Computed values

Formula & Case & Functional & Remark & Shortest H-O distance from the solute [angstrom] & Bader charge of solute H [e] & H solute Voronoi volume [Å³] \\
\hline
interstitial H at the (-111) twin boundary in monoclinic HfO2 & most stable site, charge +1, one solute atom per 1.32 nm² & DFT (r2SCAN) & no finite-size charge correction; the two grains differ in potential & 1.00 & 0.62 & 7.7 \\